First-principles data

compound; space group; case; functional; result
TiPd8; I4/mmm; (110) surface, slab: large; the study of adsorption in HSE06+D4 (starting from r2SCAN's structures); "energy change on oxygen adsorption using the HSE06 hybrid functional with Grimme's D4 dispersion 1.31 eV; CO adsorption energy (HSE06+D4) -1.97 eV; difference in adsorption energies (O minus CO) at the HSE06-D4 level 3.28 eV"
InAl₂As₃; Cc; (010) surface plane; the study of adsorption in HSE06+D4 (starting from r2SCAN+rVV10's structures); "energy change on oxygen adsorption using the HSE06 hybrid functional with Grimme's D4 dispersion 0.21 eV; energy change on sulfur adsorption using the HSE06 hybrid functional with Grimme's D4 dispersion -0.24 eV; oxygen adsorption energy minus sulfur adsorption energy using HSE06 with the D4 dispersion correction 0.45 eV"
TlInP2; I-42d; (110) surface; the study of adsorption in HSE06+D4 (starting from r2SCAN+rVV10's structures); "energy change on oxygen adsorption using the HSE06 hybrid functional with Grimme's D4 dispersion 0.73 eV; energy change on sulfur adsorption using the HSE06 hybrid functional with Grimme's D4 dispersion -0.35 eV; oxygen adsorption energy minus sulfur adsorption energy using HSE06 with the D4 dispersion correction 1.08 eV"
Y₂PbSnGe₂; Pmmn; (001) surface plane; the study of adsorption in HSE06+D4 (starting from r2SCAN's structures); energy change on oxygen adsorption using the HSE06 hybrid functional with Grimme's D4 dispersion 0.55 eV
Ta₂Ge₂C; P6₃/mmc; (0001) surface plane; the study of adsorption in HSE06+D4 (starting from r2SCAN's structures); energy change on oxygen adsorption using the HSE06 hybrid functional with Grimme's D4 dispersion -0.02 eV
RuSeS; P2₁3; (100) surface plane; the study of adsorption in HSE06+D4 (starting from r2SCAN's structures); "energy change on oxygen adsorption using the HSE06 hybrid functional with Grimme's D4 dispersion 1.44 eV; energy change on sulfur adsorption using the HSE06 hybrid functional with Grimme's D4 dispersion 0.45 eV; oxygen adsorption energy minus sulfur adsorption energy using HSE06 with the D4 dispersion correction 0.99 eV"
Ta12TlGe3C6Se6; P-62m; (0001) surface; the study of adsorption in HSE06+D4 (starting from r2SCAN's structures); energy change on oxygen adsorption using the HSE06 hybrid functional with Grimme's D4 dispersion 2.57 eV
Cu₃TaTe₂Se₂; F-43m; (100) surface plane; the study of adsorption in HSE06+D4 (starting from r2SCAN+rVV10's structures); "energy change on oxygen adsorption using the HSE06 hybrid functional with Grimme's D4 dispersion 1.27 eV; energy change on sulfur adsorption using the HSE06 hybrid functional with Grimme's D4 dispersion 0.49 eV; oxygen adsorption energy minus sulfur adsorption energy using HSE06 with the D4 dispersion correction 0.78 eV"
Nb₃Cd; P4/nmm; (001) surface plane; the study of adsorption in HSE06+D4 (starting from r2SCAN's structures); energy change on oxygen adsorption using the HSE06 hybrid functional with Grimme's D4 dispersion -0.15 eV
GaTi4Se4S4; F-43m; (100) surface; the study of adsorption in HSE06+D4 (starting from r2SCAN's structures); "energy change on oxygen adsorption using the HSE06 hybrid functional with Grimme's D4 dispersion 0.46 eV; CO adsorption energy (HSE06+D4) -0.70 eV; difference in adsorption energies (O minus CO) at the HSE06-D4 level 1.16 eV"
Zn₂SnSiN₄; Pmn2₁; (010) surface plane, slab: large; the study of adsorption in HSE06+D4 (starting from r2SCAN+rVV10's structures); "energy change on oxygen adsorption using the HSE06 hybrid functional with Grimme's D4 dispersion 2.61 eV; energy change on sulfur adsorption using the HSE06 hybrid functional with Grimme's D4 dispersion 0.02 eV; oxygen adsorption energy minus sulfur adsorption energy using HSE06 with the D4 dispersion correction 2.59 eV"
Ta₁₆CuGe₄C₈Se₈; R3m; (0001) surface plane; the study of adsorption in HSE06+D4 (starting from r2SCAN's structures); energy change on oxygen adsorption using the HSE06 hybrid functional with Grimme's D4 dispersion 2.76 eV
YAu₃; I4/mmm; (112) surface plane; the study of adsorption in HSE06+D4 (starting from r2SCAN's structures); energy change on oxygen adsorption using the HSE06 hybrid functional with Grimme's D4 dispersion 0.44 eV
CdSiSb2; I-42d; (110) surface; the study of adsorption in HSE06+D4 (starting from r2SCAN's structures); "energy change on oxygen adsorption using the HSE06 hybrid functional with Grimme's D4 dispersion -0.31 eV; energy change on sulfur adsorption using the HSE06 hybrid functional with Grimme's D4 dispersion -0.60 eV; oxygen adsorption energy minus sulfur adsorption energy using HSE06 with the D4 dispersion correction 0.29 eV"
AgZn2GaTe4; I-42m; (102) surface; the study of adsorption in HSE06+D4 (starting from r2SCAN+rVV10's structures); "energy change on oxygen adsorption using the HSE06 hybrid functional with Grimme's D4 dispersion 1.75 eV; energy change on sulfur adsorption using the HSE06 hybrid functional with Grimme's D4 dispersion 0.42 eV; oxygen adsorption energy minus sulfur adsorption energy using HSE06 with the D4 dispersion correction 1.33 eV"
Hf₃Ta₂C₅; Immm; (105) surface plane; the study of adsorption in HSE06+D4 (starting from r2SCAN's structures); energy change on oxygen adsorption using the HSE06 hybrid functional with Grimme's D4 dispersion 0.15 eV
Ba₃ZnSi₂; P2₁/c; (10-2) surface plane; the study of adsorption in HSE06+D4 (starting from r2SCAN's structures); "energy change on oxygen adsorption using the HSE06 hybrid functional with Grimme's D4 dispersion -1.55 eV; energy change on sulfur adsorption using the HSE06 hybrid functional with Grimme's D4 dispersion -2.55 eV; oxygen adsorption energy minus sulfur adsorption energy using HSE06 with the D4 dispersion correction 1.00 eV"
KTa2Mo2Si8N16; Amm2; (100) surface; the study of adsorption in HSE06+D4 (starting from r2SCAN's structures); energy change on oxygen adsorption using the HSE06 hybrid functional with Grimme's D4 dispersion 2.97 eV
SnGe₂Si; I-42d; (102) surface plane; the study of adsorption in HSE06+D4 (starting from r2SCAN's structures); "energy change on oxygen adsorption using the HSE06 hybrid functional with Grimme's D4 dispersion -0.54 eV; energy change on sulfur adsorption using the HSE06 hybrid functional with Grimme's D4 dispersion -0.69 eV; oxygen adsorption energy minus sulfur adsorption energy using HSE06 with the D4 dispersion correction 0.15 eV"
Ta₂Nb₃C₄; C2/m; (31-2) surface plane; the study of adsorption in HSE06+D4 (starting from r2SCAN's structures); energy change on oxygen adsorption using the HSE06 hybrid functional with Grimme's D4 dispersion -1.33 eV
Ba₄ZrAs₄; P4₂/nmc; (110) surface plane; the study of adsorption in HSE06+D4 (starting from r2SCAN+rVV10's structures); "energy change on oxygen adsorption using the HSE06 hybrid functional with Grimme's D4 dispersion 0.13 eV; energy change on sulfur adsorption using the HSE06 hybrid functional with Grimme's D4 dispersion -0.95 eV; oxygen adsorption energy minus sulfur adsorption energy using HSE06 with the D4 dispersion correction 1.08 eV"
AlSi2C2N; Pmn21; (010) surface; the study of adsorption in HSE06+D4 (starting from r2SCAN's structures); "energy change on oxygen adsorption using the HSE06 hybrid functional with Grimme's D4 dispersion 1.80 eV; energy change on sulfur adsorption using the HSE06 hybrid functional with Grimme's D4 dispersion -0.56 eV; oxygen adsorption energy minus sulfur adsorption energy using HSE06 with the D4 dispersion correction 2.35 eV"
AgBiS₂; R-3m; (10-14) surface plane; the study of adsorption in HSE06+D4 (starting from r2SCAN+rVV10's structures); "energy change on oxygen adsorption using the HSE06 hybrid functional with Grimme's D4 dispersion 1.83 eV; energy change on sulfur adsorption using the HSE06 hybrid functional with Grimme's D4 dispersion 0.25 eV; oxygen adsorption energy minus sulfur adsorption energy using HSE06 with the D4 dispersion correction 1.58 eV"